Within DFT (r2SCAN), the cadmium molybdenum sulfide CdMo4S8 (P63/mmc) is found to have a ρ_calc of 3.97 g/cc, an E_hull (compound itself excluded from the hull) of 92 meV per atom and a crystal binding energy relative to isolated atoms of 4.46 eV per atom.